First-principles data

an isolated pair of neutral Mg and Bi atoms, lowest electronic state found, head-on collision, by centre-of-mass energy by scalar-relativistic MP2 (remark: not checked against measurements; lacks spin-orbit coupling, which matters here) → internuclear separation at closest approach for E = 1 eV 2.253 Å, internuclear separation at closest approach for E = 3 eV 2.000 Å, internuclear separation at closest approach for E = 10 eV 1.683 Å, internuclear separation at closest approach for E = 30 eV 1.373 Å, internuclear separation at closest approach for E = 100 eV 1.064 Å
nitrogen–calcium neutral-atom pair in isolation, lowest-energy state found, zero impact parameter, as a function of c.m. collision energy by scalar-relativistic PBE0 (remark: not checked against measurements) → internuclear separation at closest approach for E = 1 eV 1.457 Å, internuclear separation at closest approach for E = 3 eV 1.349 Å, internuclear separation at closest approach for E = 10 eV 1.149 Å, internuclear separation at closest approach for E = 30 eV 0.948 Å, internuclear separation at closest approach for E = 100 eV 0.736 Å, internuclear separation at closest approach for E = 1000 eV 0.3381 Å
an isolated pair of neutral F and As atoms, lowest electronic state found, head-on collision, by centre-of-mass energy by scalar-relativistic PBE0 (remark: not checked against measurements) → internuclear separation at closest approach for E = 1000 eV 0.4192 Å, internuclear separation at closest approach for E = 3000 eV 0.2735 Å
lutetium–tungsten neutral-atom pair in isolation, lowest-energy state found, zero impact parameter, as a function of c.m. collision energy by scalar-relativistic r2SCAN (remark: not checked against measurements; lacks spin-orbit coupling, which matters here) → internuclear separation at closest approach for E = 1 eV 1.896 Å, internuclear separation at closest approach for E = 3 eV 1.800 Å, internuclear separation at closest approach for E = 10 eV 1.628 Å, internuclear separation at closest approach for E = 30 eV 1.427 Å, internuclear separation at closest approach for E = 100 eV 1.186 Å